First-principles data

CsYS4 in P4/nbm by r²SCAN+rVV10 => main component Vzz of the EFG tensor at Cs -13.2 ×10²¹ V/m², Cs-site field-gradient asymmetry parameter 0.00, Cs quadrupolar coupling constant CQ (absolute value) 1.09 MHz, frequency of the uppermost Cs NQR line 0.234 MHz, main component Vzz of the EFG tensor at Y 2.05 ×10²¹ V/m², Y-site field-gradient asymmetry parameter 0.00
Au₅Ge₂Bi₂ in C2/m by r²SCAN => shortest Au–Ge distance 2.53 Å, shortest Au–Bi distance 2.83 Å, Au–Au nearest-neighbor distance 2.88 Å
C₉H₁₃NO₁₀ in P-1 by r²SCAN+rVV10 => shortest H–O distance 0.98 Å, shortest H–N distance 1.03 Å, shortest C–H distance 1.08 Å, shortest C–O distance 1.22 Å
YTa₂Co₉ in R-3m by r²SCAN => number of 4d electrons per yttrium atom in filled states 2.4, band center ε_4d − EF of occupied Y states -2.93 eV, number of 5d electrons per tantalum atom in filled states 4.1, band center ε_5d − EF of occupied Ta states -2.51 eV, number of 3d electrons per cobalt atom in filled states 7.7, band center ε_3d − EF of occupied Co states -2.78 eV
Sc₃Ru₂Sn in P4/mmm by r²SCAN => mean Bader atomic volume of scandium 10.7 Å³, mean Bader atomic volume of ruthenium 24.4 Å³, mean Bader atomic volume of tin 28.3 Å³
CuAl in P2₁/m by r²SCAN => partial DOS of Cu 3d states at EF per eV and Cu atom 0.054, partial DOS of Al 3p states at EF per eV and Al atom 0.22
La₂RuAgC in P4/mmm by r²SCAN => bare plasma frequency ωpl 4.29 eV, Fermi velocity vF (rms) 5.77 ×10⁵ m/s, ρλ 15.9 ×10⁻¹⁶ Ω m², smallest intraband plasma frequency 3.67 eV, largest principal value of ωp 5.33 eV, ρλ product along the best axis 11.1 ×10⁻¹⁶ Ω m²
Zr₄VNi₄P₄ in I4/m by r²SCAN => bare plasma frequency ωpl 2.57 eV, Fermi velocity vF (rms) 2.30 ×10⁵ m/s, ρλ 18.7 ×10⁻¹⁶ Ω m², smallest intraband plasma frequency 2.40 eV, largest principal value of ωp 2.89 eV, ρλ product along the best axis 15.5 ×10⁻¹⁶ Ω m²
Ta₄C₃ in C2/m by r²SCAN => unscreened Drude ħω_p 4.57 eV, minimum unscreened ħω_p over polarizations 3.79 eV, lowest plasmon excitation energy 23.27 eV, solar-weighted absorptance of an optically thick sample 44 %, luminous transmittance of a 10 nm thick film 23 %, hyperbolic spectral bandwidth Δ(ħω) 0.00 eV
RbK₂Br₃ in Immm by r²SCAN with spin–orbit coupling => r²SCAN energy gap with spin-orbit interaction 4.91 eV
Sc₂Ti₄Al₃N₃ in C2/c by r²SCAN => density of states at the Fermi level 0.41 per eV per atom
CrIr in Pmma by r²SCAN (remark: metallic, and in good metals electrons carry most of the heat) => ratio of bulk to shear moduli (K/G) 1.65, longitudinal elastic wave velocity (vl) 5.29 km/s, shear-wave speed cs 3.06 km/s, mean sound speed 3.40 km/s, ΘD 425 K, minimum lattice thermal conductivity κ_min 1.1 W m-1 K-1